Simulation summary

HfPd2Pt (Cmcm) by DFT-r2SCAN => interband ε_2 averaged over 800–2500 nm 20